At the r²SCAN+rVV10 level, a surface Ru atom (bonded to 6 Al and 4 Ru, and to C and Al of the adsorbate; 0.2 Å above the adsorbate-free surface's top heavy atom) beside reacted AlMe2Cl (split into C2H6Al (on Ru) and Cl (on Al and Ru)) on clean RuAl(110) slab (θ = 1.00 nm⁻²) (remark: other products may be lower) shows a minimum bond distance r_min(Ru–Al) of 2.56 angstrom, a maximum Ru–Al bond length of 2.71 angstrom, a min. Ru-Ru bond distance of 2.94 angstrom, a longest Ru–Ru bond length of 3.14 angstrom, a length of the Ru-C bond to the adsorbed species of 2.32 angstrom and a length of the Ru-Al bond to the adsorbed species of 2.44 angstrom.